## amorphous Ga-Zn oxide (Ga:Zn = 2:1), Ga atom (bonded to 4 O; 3.71 Å from the defect) at an O vacancy holding one H (charge +1; as H on metal; the missing O was bonded to 2 Ga and 1 Zn; nearest metals Ga at 1.8 Å, Zn at 2.1 Å, Ga at 2.7 Å, Ga at 3.6 Å and Ga at 3.6 Å)
DFT (r2SCAN) results
remark: not checked against measurements; a learned potential made the glass; without the cell's charged background, about 0.2 eV higher per unit of positive charge; with the core hole its sign may differ
initial-state Ga 1s binding-energy shift (relative to its element's mean in the defect-free film): -0.14 eV
initial-state Ga 1s binding-energy shift (relative to the same atom without the defect): 0.06 eV

## amorphous oxide of In and Ga in the atomic ratio 1:2, Ga atom (bonded to 5 O; 3.33 Å from the defect) at interstitial H (charge -1; as H on metal; nearest metals Ga at 1.5 Å, Ga at 2.5 Å, Ga at 3.0 Å, Ga at 3.1 Å and Ga at 3.3 Å)
DFT (r2SCAN) results
remark: not checked against measurements; a learned potential made the glass; usually not the lowest form at this charge; without the cell's charged background, about 0.2 eV higher per unit of positive charge; with the core hole its sign may differ
initial-state Ga 1s binding-energy shift (relative to its element's mean in the defect-free film): -0.06 eV
initial-state Ga 1s binding-energy shift (relative to the same atom without the defect): 0.04 eV

## amorphous Ga2O3, Ga atom (bonded to 4 O; 2.32 Å from the defect) at interstitial H (charge -1; as H on metal; nearest metals Ga at 1.6 Å, Ga at 2.3 Å, Ga at 3.0 Å, Ga at 3.1 Å and Ga at 3.2 Å)
DFT (r2SCAN) results
remark: not checked against measurements; a learned potential made the glass; usually not the lowest form at this charge; without the cell's charged background, about 0.2 eV higher per unit of positive charge; with the core hole its sign may differ
initial-state Ga 1s binding-energy shift (relative to its element's mean in the defect-free film): 0.00 eV
initial-state Ga 1s binding-energy shift (relative to the same atom without the defect): 0.57 eV